First-principles data

Sr2GaMnO5F in No. 47 by PBE (remark: not the ground state) → largest spin moment on one atom 2.575 μB
MnSe in Cmc21 by WC → largest spin moment on one atom 4.339 μB
La7Co4C9 in No. 12 by PBE → largest spin moment on one atom 0.000 μB
LuCrO3 in No. 62, under 6 GPa pressure by PBE0 (remark: not the ground state) → largest spin moment on one atom 2.394 μB; vs measured: LuCrO3 (Pnma) at ambient pressure: ordered moment = 2.51 μB (for Cr, 4.2 K)